Crystal	Space group	Case	Method	Remark	Calculated VBM–CBM gap [eV]
monoclinic Li₂InYSe₄	P2/m	-	HSE06	-	1.43
monoclinic Rh₄As₄SeS₃	Cm	-	PBEsol	-	0.00
orthorhombic HgAt₂	Cmc2₁	-	HISS	-	2.29
NbMoSeTe3	P3m1	+1.5% biaxial strain in the (0001) plane	rMGGAC	-	0.00
tetragonal CuAuSn	I4mm	-	HISS	-	0.00
orthorhombic Sr₂ZnAsBi	Cmc2₁	-	HSE06	-	0.61
Ba2LaRuO6	R-3	+0.75% biaxial strain in the (0001) plane	HSE06	not the ground state	2.24
tetragonal ScAlN₂	P4/mmm	+3.6% biaxial strain in the (001) plane	TPSS	-	0.82
tetragonal Ti₆Nb₂Pd₃Pt	I4mm	-	TPSS	-	0.00
tetragonal MgCu	P4/mmm	-	HSE06	-	0.00
Ag2ZnSiTe4	I-4	-	r2SCAN	-	1.08
monoclinic HgPb₂I₄	C2/m	-	LDA	-	1.81
Ba2CuAgCd2S5	Cm	+2.25% biaxial strain in the (001) plane, other dimensions held	evGW0@PBEsol	-	1.60
tetragonal lead(IV) sulfide	I4/mcm	-	HSE06	-	0.53
In4P3Sb	I-42m	-	r2SCAN+SOC	-	0.51
orthorhombic HfNbMo	Imma	-	HSE06	-	0.00